DFT results

ωB97X-D3(BJ) run on gaseous Fe(C2H4)(CO)3, name: tricarbonyl(ethylene)iron (remark: a ground state's spin is unsure) finished: shortest Fe–C bond length (central atom to ligand) = 1.839 Å, maximum Fe–C distance (central atom to ligand) = 2.180 Å, smallest C–Fe–C bond angle = 97 degrees, largest angle subtended at Fe by two C atoms = 103 degrees, smallest C-Fe-C2H4 angle = 106 degrees, largest C-Fe-C2H4 angle = 124 degrees
ωB97X-D3(BJ) run on gaseous Fe(allyl)2, name: bis(allyl)iron finished: shortest Fe–C bond length (central atom to ligand) = 2.021 Å, maximum Fe–C distance (central atom to ligand) = 2.054 Å, allyl-Fe-allyl angle = 172 degrees